First-principles data

When Be(0001) [P63/mmc] grown on CaNb2O6(100) [Pbcn] is calculated with r2SCAN+rVV10, the closest atomic contact across the interface is 2.93 Å and the potential step due to the interface dipole is 1.61 eV.
When Fm-3m HfC(100) on Pmn21 AgCd2GaS4(010) is calculated with r2SCAN+rVV10, the closest atomic contact across the interface is 2.40 Å and the potential step due to the interface dipole is -1.09 eV.
We ran r2SCAN+rVV10 on Nb3Au(111) [Pm-3n] grown on SrS2(100) [I4/mcm] and found that its closest atomic contact across the interface is 2.39 Å and its potential step due to the interface dipole is 0.496 eV.
When RhSi(100) [P213] grown on Bi2Se3O10(110) [C2/c] is calculated with r2SCAN+rVV10, the closest atomic contact across the interface is 1.74 Å and the potential step due to the interface dipole is 0.284 eV.
We ran r2SCAN+rVV10 on ZnSe(110) [F-43m] grown on IrF3(10-14) [R-3c] and found that its closest atomic contact across the interface is 1.91 Å and its potential step due to the interface dipole is -2.73 eV.
When FePt(100) [P4/mmm] grown on GdGaO3(100) [Pnma], lattice match 3 is calculated with r2SCAN+rVV10, the closest atomic contact across the interface is 2.01 Å and the potential step due to the interface dipole is -0.260 eV.
When Ag(110) [Fm-3m] grown on CaPtO3(110) [Cmcm] is calculated with r2SCAN+rVV10, the closest atomic contact across the interface is 2.26 Å and the potential step due to the interface dipole is -1.76 eV.
We ran r2SCAN+rVV10 on V(110) [Im-3m] grown on WSe2(0001) [P63/mmc] and found that its closest atomic contact across the interface is 2.45 Å and its potential step due to the interface dipole is 0.829 eV.